DFT results

r²SCAN on r²SCAN+rVV10 geometries predicts that an O atom (bonded to C and Hf; one of 3 alike) of intact adsorbed Hf(OMe)4 on SiO2 (amorphous, 4.1 surface F per nm²) (surface concentration Γ = 0.69 nm⁻²) (remark: one small patch, and a learned potential made the glass; the surface is metastable, as it has a lower form; at best metastable, as a reacted form is lower) has a Bader charge on O in the ground state of -1.24 e, a q_Bader(O) with the core hole (hole charge included) of -0.70 e, an adsorbate's uptake of Bader electrons in response to core ionisation (overstates the charge transfer) of 0.10 and a full span of initial-state O 1s XPS shifts within the set of like atoms (highest − lowest) of 0.14 eV. DFT-r2SCAN gives a Ca–Li defect pair (Ca_Hf–Li_i) in monoclinic hafnium(IV) oxide (q = -1) a Q_O (Bader, single atom at r = 3.0 Å from the defect centre) of -1.34 e, a Q_O (Bader, single atom at r = 3.3 Å from the defect centre) of -1.35 e, a Hf Bader charge (mean of 2 atoms, 3.4 Å from defect centre) of 2.63 e, a Q_O (Bader, single atom at r = 3.7 Å from the defect centre) of -1.36 e, a Q_Hf (Bader, single atom at r = 3.8 Å from the defect centre) of 2.62 e and a Q_Hf (Bader, single atom at r = 4.2 Å from the defect centre) of 2.63 e. r²SCAN on r²SCAN+rVV10 geometries predicts that a surface O atom (bonded to H and Zr, and to C of the adsorbate; 0.8 Å above the adsorbate-free surface's top heavy atom) beside intact adsorbed MeCHO on hydroxylated monoclinic ZrO2 (-111) facet with 4.5 μ-OH groups per nm² (surface concentration Γ = 0.75 nm⁻²) (remark: a bond of the surface opens) has a Bader charge on O in the ground state of -1.21 e and a q_Bader(O) with the core hole (hole charge included) of -0.78 e.